Calculated properties

Compound	Symmetry	Theory	Result
Sn2AlCa2	No. 12	r²SCAN	elastic stiffness constant C46 -10.1 GPa
LiGaI3	P21/m	r²SCAN+rVV10	elastic stiffness constant C46 1.1 GPa
V4OF11	No. 1	r²SCAN+U	elastic stiffness constant C45 -0.6 GPa; elastic stiffness constant C46 -1.0 GPa; elastic stiffness constant C56 -5.4 GPa
PdNi2Mg8	No. 12	r²SCAN	elastic stiffness constant C11 93.1 GPa; elastic stiffness constant C12 36.3 GPa; elastic stiffness constant C13 39.0 GPa; elastic stiffness constant C22 97.3 GPa; elastic stiffness constant C23 48.3 GPa; elastic stiffness constant C33 123 GPa
In2Zn2Mg2La	No. 166	r²SCAN	elastic stiffness constant C11 117 GPa; elastic stiffness constant C12 31.5 GPa; elastic stiffness constant C13 29.5 GPa; elastic stiffness constant C33 90.7 GPa; elastic stiffness constant C44 39.1 GPa; elastic stiffness constant C14 -1.0 GPa
Al2O3	No. 163	r²SCAN	elastic stiffness constant C11 488 GPa; elastic stiffness constant C12 133 GPa; elastic stiffness constant C13 71.3 GPa; elastic stiffness constant C33 381 GPa; elastic stiffness constant C44 97.7 GPa; elastic stiffness constant C15 -5.1 GPa
CoNb3B7	No. 63	r²SCAN	elastic stiffness constant C11 551 GPa; elastic stiffness constant C12 145 GPa; elastic stiffness constant C13 156 GPa; elastic stiffness constant C22 563 GPa; elastic stiffness constant C23 162 GPa; elastic stiffness constant C33 565 GPa
Ti6WZn5	Cmmm	r²SCAN	elastic stiffness constant C44 101 GPa; elastic stiffness constant C55 99.7 GPa; elastic stiffness constant C66 17.1 GPa
AgGaI4O12	No. 2	r²SCAN+rVV10	elastic stiffness constant C44 30.3 GPa; elastic stiffness constant C55 31.3 GPa; elastic stiffness constant C66 20.0 GPa; elastic stiffness constant C14 -1.5 GPa; elastic stiffness constant C15 -0.9 GPa; elastic stiffness constant C16 -0.1 GPa
CuSm2CsSe4	No. 63	r²SCAN+rVV10	elastic stiffness constant C44 21.8 GPa; elastic stiffness constant C55 25.9 GPa; elastic stiffness constant C66 40.2 GPa
Nb6Mo5Al	Immm	r²SCAN	elastic stiffness constant C11 312 GPa; elastic stiffness constant C12 148 GPa; elastic stiffness constant C13 174 GPa; elastic stiffness constant C22 344 GPa; elastic stiffness constant C23 142 GPa; elastic stiffness constant C33 307 GPa
CuSeO4	No. 62	r²SCAN	elastic stiffness constant C11 152 GPa; elastic stiffness constant C12 48.6 GPa; elastic stiffness constant C13 59.3 GPa; elastic stiffness constant C22 87.8 GPa; elastic stiffness constant C23 31.8 GPa; elastic stiffness constant C33 80.6 GPa
CaCuScS3	P21/m	r²SCAN	elastic stiffness constant C44 34.7 GPa; elastic stiffness constant C55 38.7 GPa; elastic stiffness constant C66 48.8 GPa; elastic stiffness constant C15 -6.3 GPa; elastic stiffness constant C25 -0.4 GPa; elastic stiffness constant C35 6.6 GPa
NiLi2Ge3O8	No. 212	r²SCAN+U	elastic stiffness constant C11 226 GPa; elastic stiffness constant C12 109 GPa; elastic stiffness constant C44 113 GPa
Sr2Ca2In2N	I41/amd	r²SCAN	elastic stiffness constant C11 89.5 GPa; elastic stiffness constant C12 12.7 GPa; elastic stiffness constant C13 25.9 GPa; elastic stiffness constant C33 70.3 GPa; elastic stiffness constant C44 36.6 GPa; elastic stiffness constant C66 28.5 GPa
SnGa4Au3Ca2	No. 115	r²SCAN	elastic stiffness constant C11 106 GPa; elastic stiffness constant C12 47.8 GPa; elastic stiffness constant C13 70.5 GPa; elastic stiffness constant C33 121 GPa; elastic stiffness constant C44 19.8 GPa; elastic stiffness constant C66 22.7 GPa
WLaO4F	No. 12	r²SCAN	elastic stiffness constant C44 9.3 GPa; elastic stiffness constant C55 22.6 GPa; elastic stiffness constant C66 5.0 GPa; elastic stiffness constant C15 13.3 GPa; elastic stiffness constant C25 -2.2 GPa; elastic stiffness constant C35 1.4 GPa
Hg4CdS5	P3m1	r²SCAN+rVV10	elastic stiffness constant C11 81.3 GPa; elastic stiffness constant C12 55.6 GPa; elastic stiffness constant C13 47.5 GPa; elastic stiffness constant C33 92.0 GPa; elastic stiffness constant C44 11.4 GPa; elastic stiffness constant C14 -0.1 GPa
TaCa2Na3O6	No. 70	r²SCAN	elastic stiffness constant C11 160 GPa; elastic stiffness constant C12 63.6 GPa; elastic stiffness constant C13 42.9 GPa; elastic stiffness constant C22 148 GPa; elastic stiffness constant C23 55.2 GPa; elastic stiffness constant C33 212 GPa
Ga3Pd2Sr	No. 63	r²SCAN	elastic stiffness constant C11 103 GPa; elastic stiffness constant C12 71.9 GPa; elastic stiffness constant C13 50.9 GPa; elastic stiffness constant C22 134 GPa; elastic stiffness constant C23 72.3 GPa; elastic stiffness constant C33 156 GPa
InWRh2	No. 123	r²SCAN	elastic stiffness constant C11 422 GPa; elastic stiffness constant C12 108 GPa; elastic stiffness constant C13 155 GPa; elastic stiffness constant C33 319 GPa; elastic stiffness constant C44 114 GPa; elastic stiffness constant C66 74.6 GPa
Sc3ON2	No. 71	r²SCAN	elastic stiffness constant C11 418 GPa; elastic stiffness constant C12 99.4 GPa; elastic stiffness constant C13 103 GPa; elastic stiffness constant C22 428 GPa; elastic stiffness constant C23 98.2 GPa; elastic stiffness constant C33 409 GPa
NaNS2O4F2	No. 14	r²SCAN	elastic stiffness constant C11 12.5 GPa; elastic stiffness constant C12 7.0 GPa; elastic stiffness constant C13 8.4 GPa; elastic stiffness constant C22 26.6 GPa; elastic stiffness constant C23 18.8 GPa; elastic stiffness constant C33 23.6 GPa
RhAlCa2O5	No. 36	r²SCAN	elastic stiffness constant C11 291 GPa; elastic stiffness constant C12 89.5 GPa; elastic stiffness constant C13 57.4 GPa; elastic stiffness constant C22 354 GPa; elastic stiffness constant C23 98.1 GPa; elastic stiffness constant C33 126 GPa